{"compound": "monoclinic aluminum niobate", "space_group": "C2/c", "method": "DFT (PBEsol)", "remark": "doubtful", "CBM effective mass [m₀]": 3.88}
{"compound": "cubic TaCo2Al", "space_group": "Fm-3m", "system": "substitutional zinc impurity at the cobalt site, 1 of 16 replaced", "method": "r2SCAN meta-GGA", "total spin moment per cell [Bohr magnetons]": 15, "maximum spin magnetic moment on a single atom [Bohr magnetons]": 1.237}
{"compound": "Ge4SSeTe2", "space_group": "R3m", "system": "neutral Ge-on-S antisite, 32-atom cell, from the pure elements", "method": "PET-OMat-S (machine-learned potential)", "E_f [eV]": 1.5}
{"compound": "tetragonal Ga2BAs3", "space_group": "I-4m2", "system": "(100) facet, 3.8 Å thick film", "method": "HSE06 hybrid DFT", "conduction band minimum below the vacuum level [eV]": 3.5}